First-principles data

K4Sm3NpS8 (#166) by r2SCAN+rVV10 (remark: 4f levels left out) => calculated band gap Eg 0.9 eV
CuMn(PO4)2 (P1) by r2SCAN+U => calculated band gap Eg 0.7 eV
FePO4 (Pna21) by HSE06 => calculated band gap Eg 4.4 eV
Tl2MnSnF6 (R-3) by HSE06 => calculated band gap Eg 3.2 eV
BaMgSn (#194) by r2SCAN => calculated band gap Eg 0.1 eV
Fe2AlO2(BO3) (#55) by HSE06 => calculated band gap Eg 2.8 eV
Na3FeO3 (P21/c) by HSE06 => calculated band gap Eg 3.8 eV
C4H12N4O6 (C2/c) by HSE06 => calculated band gap Eg 5.4 eV
Tl2MgF4 (#139) by HSE06 => calculated band gap Eg 4.7 eV
Ca5AgGa2 (#140) by r2SCAN => calculated band gap Eg 0.0 eV
Ag3Mn(IO3)6 (#2) by HSE06 => calculated band gap Eg 2.4 eV
AgBr5 (#11) by HSE06 => calculated band gap Eg 2.4 eV
YScHf2N4 (#74) by HSE06 => calculated band gap Eg 0.0 eV
Sr3Zn3Ga (#12) by r2SCAN => calculated band gap Eg 0.0 eV
RbC4N5 (#14) by HSE06 => calculated band gap Eg 5.0 eV
LuYV2O8 (#119) by HSE06 => calculated band gap Eg 4.5 eV